formula; symmetry; case; method; remark; result; experimental value
Ag2CuAl2 intermetallic; No. 160; -; PBEsol; -; "elastic tensor component C33 204.8 GPa; elastic tensor component C44 43.40 GPa; VRH Poisson's ratio 0.325; polycrystalline longitudinal elastic wave velocity vl 4.882 km/s; vt (polycrystal) 2.487 km/s; Debye temperature derived from elastic moduli 334.2 K"; -
Al2TeSe; -; sheet; WC; -; ionisation energy 5.27 eV; -
Y8CoIn3 intermetallic; No. 186; neutral yttrium-site vacancy (site 2 of 4), 24-atom supercell, elemental reference states; BEEF-vdW; doubtful: it includes the strain energy of another functional's geometry; formation energy E_f 2.19 eV; -
TaWV2S8 (tantalum tungsten vanadium sulfide); No. 156; -; HSE06+D3(BJ); -; largest local spin magnetic moment μ_spin 1.168 Bohr magnetons; -
In5Al2Sb7 (indium aluminum antimonide); No. 1; neutral antimony-site vacancy (site 1 of 4), 28-atom supercell; r²SCAN; -; "average displacement of first-nearest-neighbor atoms away from the defect site -0.290 Å; maximum change in position of a host atom 0.805 Å"; -
TaWIr6 intermetallic; No. 123; neutral antisite iridium on the tantalum sublattice, 32-atom supercell; r2SCAN+SOC; -; electronic density of states near the Fermi level (within about 0.4 eV) 0.532 states/eV per atom; -
inverse Heusler Fe2CoGe; -; titanium-on-germanium substitution, 1/8 substitution; r2SCAN+rVV10; doubtful; "electronic density of states near the Fermi level (within about 0.4 eV) 0.627 states/eV per atom; electron spin polarization in an energy window around EF -38.03 %; total spin moment ms of the cell 47.44 Bohr magnetons; largest local spin magnetic moment μ_spin 2.956 Bohr magnetons"; -
Mg5Ag2Zn; Pbam; Ni substituting for Zn, 1 in 4; r²SCAN; -; energy of substitution 0.02 eV; -
Zr2TiMo3N6; P312; O substituting for N, 1 in 18; r²SCAN; doubtful: the cells may differ in a second way, such as a distortion that only some of them made, so their differences needn't come from the stated change; energy of substitution -2.03 eV; -
ordered HfS0.5Se1.5; No. 10; -; r2SCAN+D3(BJ); -; V/N 24.6 Å³ per atom; -
TiMn2Ga5 intermetallic; No. 139; (100) surface plane, 5.7 Å thick film; vdW-DF-C09; -; "electronic density of states near the Fermi level (within about 0.2 eV) 0.764 states/eV per atom; electron spin polarization in an energy window around EF -15.30 %; largest local spin magnetic moment μ_spin 3.110 Bohr magnetons"; -
MnPd4Zn3 intermetallic; No. 47; -; PBEsol; -; bulk modulus K 164 GPa; -
IrNiSe4 (iridium nickel selenide); No. 12; two-dimensional crystal, number of layers: 1; HSEsol; -; electronic density of states near the Fermi level (within about 0.2 eV) 0.234 states/eV per atom; -
RuTlTeO6; No. 149; neutral lithium at an interstitial site, 27-atom supercell; HSE06; -; "total spin moment ms of the cell 4 Bohr magnetons; largest local spin magnetic moment μ_spin 1.157 Bohr magnetons"; -
wurtzite BeO; No. 186; hydrogen-on-oxygen substitution, 1/36 substitution; r²SCAN; -; "total spin moment ms of the cell 1 Bohr magnetons; largest local spin magnetic moment μ_spin 0.078 Bohr magnetons"; -
KCl3 (potassium chloride); No. 2; -; HSE06; -; V/N 34.5 Å³ per atom; -
La2Pt3Zn2 intermetallic; No. 11; lithium-on-zinc substitution, 1/8 substitution; HSE06; -; energy of substitution 0.21 eV; -
Ta2SnO6 (tantalum tin oxide); No. 12; (010) surface plane, 3.8 Å thick film; mBEEF; -; conduction band minimum below the vacuum level 3.91 eV; -
InAlN2; Pna21; (010) surface, 10.0 Å film; TASK; -; conduction band minimum below the vacuum level 3.07 eV; -
MgNi2In intermetallic; No. 123; lithium-on-magnesium substitution, 1/8 substitution; PBEsol; -; electronic density of states near the Fermi level (within about 0.4 eV) 0.522 states/eV per atom; -
CoPd; P-6m2; -; WC; -; "electronic density of states near the Fermi level (within about 0.4 eV) 1.098 states/eV per atom; electron spin polarization in an energy window around EF -59.73 %; largest local spin magnetic moment μ_spin 2.018 Bohr magnetons"; CoPd (phase not stated): ordered moment 2 μB (for Co, neutron diffraction)
Mg6InGa5 intermetallic; No. 12; (010) surface plane, 12.9 Å thick film; r2SCAN+D3(BJ); doubtful: it includes the strain energy of another functional's geometry; surface energy γ 0.94 J m-2; -
NiGaSi2O6; No. 146; -; BLYP; doubtful: it includes the strain energy of another functional's geometry; ΔEf -1.83 eV per atom; -
HfSnS2Se2; No. 12; bromine-on-sulfur substitution (next to 3 Sn), 1/8 substitution; HSE06+D3(BJ); -; "calculated largest eigenvalue gap in the neighborhood of the Fermi level 1.180 eV; calculated gap between the highest occupied and lowest unoccupied levels 0.000 eV"; -
ordered Mg0.2Zn0.8Te; No. 119; aluminum-on-zinc substitution (site 1 of 2), 1/12 substitution; PBEsol; -; "calculated largest eigenvalue gap in the neighborhood of the Fermi level 1.247 eV; calculated gap between the highest occupied and lowest unoccupied levels 0.000 eV"; -
BiGaO3 (bismuth gallium oxide); No. 26; (010) surface plane, 11.8 Å thick film; PBEsol; -; surface energy γ 1.04 J m-2; -
Na2ZrTeO6(11-20); No. 148; 11.1 Å thick film; PBEsol; -; ionisation energy 6.57 eV; -
ordered BaS0.25Se0.75; No. 166; -; SOGGA; -; electron band mass 0.41 mₑ; -
Hf2Ni4ZnIn intermetallic; -; thin (10-10)-oriented layer, ~7 Å thick, outermost Ni replaced by Pt; PBEsol; -; work function Φ 4.59 eV; -
Mg2Zn2SeTe3; No. 1; indium-on-magnesium substitution (next to 1 Se and 3 Te), 1/12 substitution; PBEsol; -; "calculated largest eigenvalue gap in the neighborhood of the Fermi level 0.675 eV; calculated gap between the highest occupied and lowest unoccupied levels 0.000 eV"; -
SrMg5In2 intermetallic; No. 71; neutral antisite magnesium on the indium sublattice, 24-atom supercell, elemental reference states; PBEsol; doubtful: it relaxed to a cell whose proportions differ from the given one's by over 8%; formation energy E_f 0.83 eV; -
MnS2 (manganese sulfide); -; neutral manganese-site vacancy in a sheet, Mn-rich environment, 36 atoms per supercell; r²SCAN; -; formation energy E_f 5.79 eV; -